Calculated properties

formula	space group	case	functional	net magnetic moment μ [Bohr magnetons per atom]
(0001)-oriented NiBa$_{2}$F$_{6}$ surface	P$\bar{3}$m1	thickness t = 9.0 Å	HSE06	0.22